Simulation summary

Compound & Case & Theory & Remark & Core-level Cu 2p3/2 binding energy (from the Fermi level, calibrated to one measured line) [eV] & Core-level Cu 2p3/2 binding-energy shift (relative to the substrate's own line) [eV] \\
\hline
bare Cu(111) & surface Cu atom (bonded to 9 Cu, and to N of the adsorbate; 0.2 Å above the adsorbate-free surface's top heavy atom) beside reacted (3-dimethylaminopropyl)dimethylindium (split into C6H15InN (on Cu) and CH3 (on Cu)), coverage 1.14 per nm² & PBEsol ΔSCF on r²SCAN+rVV10 geometries & its lab check passed, but had no case like this; other products may be lower & 932.43 & -0.38 \\